Rb2SbF5 (Cmcm), (001) surface, 16.9 Å film | HISS+SOC | calculated band gap 6.13 eV
(100)-oriented Hf2BN surface (Cmcm), 8.3 Å film | PBEsol | surface energy 2.99 J/m2
AgNi2GaF8 (Cmmm), neutral F vacancy (V_F) (4-fold site), 24-atom cell, from the pure elements | r²SCAN+rVV10 (remark: doubtful: it includes the strain energy of another functional's geometry) | formation energy 3.67 eV
(010)-oriented PuCoC2 surface (Amm2), 4.5 Å film | rVV10 | magnetic moment 1.24 μB/atom
(010)-oriented Sr3Al2Sn4 surface (C2/m), 9.1 Å film | HSE06 | calculated band gap 0.00 eV
CaPdCuZn (R3m), La substituting for Ca, 1 in 8 | HSE06 | substitution energy -0.41 eV
TiMoN (P4/nmm) | r²SCAN | density of states within about 0.4 eV of the Fermi level 0.536 states/eV per atom
(010)-oriented V3Mo surface (Cmcm), 8.4 Å film | PET-OMAD-S (machine-learned potential) | surface energy 2.65 J/m2
Sr2PdAg (Fm-3m) | rev-vdW-DF2 (remark: doubtful: it includes the strain energy of another functional's geometry) | formation energy -0.44 eV/atom
(11-20)-oriented PdAuSnSb surface (P3m1), 6.3 Å film | LDA | work function 4.79 eV
KLuO2 (R-3m), (11-20) surface, 6.7 Å film | r²SCAN+D3(BJ)-ATM | electron affinity 1.13 eV
MgY2Au, slab cut parallel to the (110) plane, about 8 Å thick, with Pd for the outermost Au | PBEsol (remark: doubtful) | density of states within about 0.2 eV of the Fermi level 1.084 states/eV per atom